Simulation summary

Compound; Space group; System; Functional; Remark; Pair interaction energy E_int (negative values indicate attraction) [eV]
Nb₇B₆S; P1̄; two dopants in close proximity; r2SCAN+SOC; doubtful: it includes the strain energy of another functional's geometry; 0.049
Sr₄Ta₂PN₅; P1; intermediate pair; HSE12s; doubtful: it includes the strain energy of another functional's geometry; -0.665
Zr₆Ni₂Si₅Ge; P1; far configuration; mBEEF; doubtful: it includes the strain energy of another functional's geometry; 0.024
Nb5PdSe8; Pm; middle pair; HISS; doubtful: it includes the strain energy of another functional's geometry; 0.468